Computed values

* NiMnO2(OH) (space group Cmc21, No. 36): r²SCAN+U nearest neighbours (O–H) 1.00 Å, nearest neighbours (Mn–O) 1.91 Å, nearest neighbours (Ni–O) 2.03 Å
* Sr2PtHfO6 (space group Fm-3m): r2SCAN formation energy -2.69 eV/atom
* Cu3AsS (space group P21/m, No. 11): r2SCAN daylight through a 10 nm film 73 %, width of hyperbolic range 0.00 eV, mean interband ε2 from 800 to 2500 nm 27
* Rb2NaBO3 (space group C2, No. 5): r²SCAN + spin-orbit coupling valence spin splitting 0.00 meV, conduction spin splitting 0.00 meV